Computed values

formula & symmetry & case & method & remark & result \\
\hline
trigonal Li1 Sc1 Se2 & P$\bar{3}$m1 & - & HSEsol & - & atomic volume 20.0 Å³/atom \\
spinel MgRh$_2$O$_4$ & - & nonmagnetic calculation & DFT (PBE) & - & calculated density 6.09 g/cc; cohesion energy 4.89 eV per atom \\
orthorhombic lithium cobalt dioxide & Pna2$_1$ & - & a study of an altermagnet's splitting in HSE06 (with r²SCAN+U's k-mesh correction) & from a coarse k-mesh & average altermagnetic splitting ⟨ΔE⟩ from HSE06 0.026 eV \\
rhombohedral Ga1 Nb3 Ti4 & R$\bar{3}$m & - & DFT (PBE) & - & net spin moment 0.00 μB/atom \\